DFT results

- Ge(110), with one H on each top Ge atom, etch step (*Ge)(*GeH)2GeH + N2O(g) → (*GeH)2GeH-O-*Ge + N2(g) (N2O inserting O into the Ge-Ge back bond), 1.36 nm² cell: rev-vdW-DF2//r²SCAN+rVV10 (remark: r2SCAN+rVV10 missed its lab check on barriers) activation barrier (from the adsorbed state) 2.10 eV, transition-state energy (relative to the separated reactants) 1.97 eV, reverse barrier (from the adsorbed products) 4.24 eV, overall barrier (largest rise from any state to a later one, desorption included) 2.10 eV